Calculated properties

According to HSE06, Zn₃In₂Se₆ (R3) (+2.25% strain applied along the [11-20] axis) has a me* of 0.15 mₑ.

According to mBJ, Na₅H₄F (R-3m) (+1% biaxial (0001) strain at constant perpendicular cell length) has a calculated band-gap energy of 7.3 eV.

At the optB88-vdW level, C₄Cl₆Ge₂O₄Ru (P2₁/c) (at 3 GPa) (remark: doubtful) shows a directional harmonic mean hole mass ⟨1/mh*⟩⁻¹ of 3.657 mₑ.

According to PBEsol, CrTi2HfN4 (Cmmm) (+1% uniaxial strain along [010]) has a N(E) within ~0.2 eV of EF of 0.411 states/eV per atom, a spin polarization ratio near the Fermi energy of -14.06 %, a largest local magnetic moment (spin contribution) of 1.489 Bohr magnetons, a strain energy of 1.608 meV atom⁻¹ and a uniaxial stress (tension positive) of 5.355 GPa.

At the PET-OMat-S (machine-learned potential) level, RbIr3O6 (C2/m) shows a lowest optical phonon frequency at Γ (imaginary shown as negative) of 52.96 1/cm.

According to PBEsol, Ta3W2Mo (Cmmm) (+1% biaxial strain in the (100) plane, other dimensions held) (remark: doubtful) has a strain energy of 5.563 meV atom⁻¹.

According to AM05, Cr3Ge (Pm-3n) has a mean atomic volume of 12 A^3/atom.

According to HSE06, SbAlBP₃ (Imm2) has a calculated band-gap energy of 0.0 eV.

At the rVV10 level, C₁₀H₂₄N₂NiO₆ (C2) (at 3 GPa) shows a largest local magnetic moment (spin contribution) of 1.589 Bohr magnetons.

At the r²SCAN+D3(BJ) level, Sr₂TeI₂ (R-3m) shows a mean atomic volume of 42 A^3/atom.

According to PBEsol+DMFT, W₃MoSi₂ (Fmm2) has a max. long-lived d moment (PM state) of 0.085 Bohr magnetons, a largest instantaneous d-shell magnetic moment of 1.744 Bohr magnetons and a m*/m_band of 1.033.

According to TM, Sc₃SnO₂ (P6₃/mmc) has a N(E) within ~0.4 eV of EF of 0.473 states/eV per atom.